* Ca2MnO3 (No. 164): PET-OMat-S (machine-learned potential) G_H 62.73 GPa, VRH-averaged elastic modulus E 158.8 GPa, C11 201.4 GPa, C12 77.32 GPa, C13 62.65 GPa, C33 208.5 GPa
* In2Sc2AlN5 (No. 160): PET-OMat-S (machine-learned potential) G_H 111.9 GPa, VRH-averaged elastic modulus E 279.9 GPa, C11 354.4 GPa, C12 123.2 GPa, C13 84.92 GPa, C33 389.3 GPa
* Cu2Al7 (No. 162): PET-OMat-S (machine-learned potential) G_H 35.75 GPa, VRH-averaged elastic modulus E 95.42 GPa, C11 136.0 GPa, C12 60.88 GPa, C13 84.70 GPa, C33 137.9 GPa
* Sn2Si7Ge (Cm): PET-OMAD-S (machine-learned potential) G_H 37.67 GPa, VRH-averaged elastic modulus E 96.21 GPa, maximum phonon frequency at Γ (simulation cell) 476.6 cm-1, mixing energy relative to SnSi4 and SnGe4 in the C2/m structure 6.283 meV atom⁻¹, VRH Poisson's ratio 0.277, empirical Vickers hardness estimate 5.688 GPa